Simulation summary

Q: What does r2SCAN ΔSCF on r2SCAN+rVV10 geometries give for a surface O atom (bonded to H and 2 Hf; 0.3 Å below the adsorbate-free surface's top heavy atom) beside the adsorbed product of the step O-Hf(OtBu)3* + H2O → O-Hf(OH)(OtBu)2* + tBuOH (earlier: Hf(OtBu)4 binds at O-H and loses OtBu as tBuOH) on hydroxylated m-HfO2(-111) with terminal and bridging OH coverages of 2.3 and 2.3 nm⁻² (coverage 0.76 × 10¹⁴ cm⁻²) (remark: its lab check passed, but had no case like this; the product may have lower forms)?
A: The binding energy Eb of the oxygen 1s level with respect to the vacuum level of the surface without adsorbates (calibrated to one measured line) is 536.29 eV, the oxygen 1s core-electron binding energy shift (ΔCEBE) from the same level in the substrate is 1.09 eV, the initial-state contribution to the O 1s core-level shift relative to the substrate peak is 0.18 eV and the final-state component of the O 1s CLS (referenced to the substrate line) is 0.91 eV.